BEEF-vdW predicts that Na3Ba3As2Bi [P-62m] (at 3 GPa) has an electron effective mass m* of 0.23 mₑ. DFT-PBEsol gives Be₄NaAs₃ [R-3m] an electron effective mass m* of 0.32 mₑ. When P (black phosphorus, Cmce) at ambient pressure is measured, the electron mass is 0.291 m_e (single crystal, cyclotron mass, field perpendicular to ac plane, 1.3-3.2 meV, cyclotron resonance). SCAN+rVV10 gives phosphorus [R-3m] (at 2 GPa) an electron effective mass m* of 0.33 mₑ. vdW-DF-C09 gives ordered Cs₀.₅K₁.₅S [I-42d] an electron effective mass m* of 0.34 mₑ. HSE03 gives GaYZnSe₂Te₂ [C2] an electron effective mass m* of 0.47 mₑ. mBEEF predicts that SnGeO4 [Cmmm] (+2.4% biaxial strain in the (100) plane, other dimensions held) has an electron effective mass m* of 0.18 mₑ. DFT-HSE06 predicts that Cd₃Mg₃S₄Se₂ [P3m1] ((0001) in-plane biaxial strain of +3%, no out-of-plane cell relaxation) has an electron effective mass m* of 0.20 mₑ. DFT-PBEsol predicts that YMg₂SbO₆ [R3] has an electron effective mass m* of 0.43 mₑ. rev-vdW-DF2 predicts that SiCl₃ [R-3] (remark: doubtful) has an electron effective mass m* of 1.48 mₑ. DFT-HSE06 gives GaHg₂NaS₄ [I-42m] (+2.25% isotropic strain within the (001) plane) an electron effective mass m* of 0.16 mₑ. DFT-PBEsol predicts that Sn₃Pb₂ZnTe₅Se [Cm] (remark: doubtful) has an electron effective mass m* of 0.16 mₑ. DFT-r2SCAN predicts that Cs3SO4H [P-43m] (on the lattice of Cs3SO4F) has an electron effective mass m* of 0.53 mₑ. GLLB-SC predicts that SnY₂Te₄ [Cm] (at 0.5 GPa) has an electron effective mass m* of 0.37 mₑ. When unstrained Nb2O5 (phase not stated) is measured, the electron mass is 3 m_e (density-of-states). DFT-r2SCAN predicts that R-Nb2O5 [C2/m] (+1.5% biaxial strain in the (100) plane) has an electron effective mass m* of 0.76 mₑ. DFT-PBEsol predicts that SnHfO₄ [P-4m2] has an electron effective mass m* of 0.29 mₑ. r2SCAN+D3(BJ) gives C₁₂H₆N₂O₂S [P2₁/c] (at 2 GPa) an electron effective mass m* of 3.98 mₑ.